We ran PET-OMat-S (machine-learned potential) on rhombohedral Ni3Ba [R-3m, No. 166] and found that its formation energy is 0.00 eV/atom.
We ran DFT (r2SCAN) on tetragonal ordered Sn0.5Ge0.5Se2 [I-4, No. 82] (1 + 1 superlattice) and found that its formation energy is -0.35 eV/atom.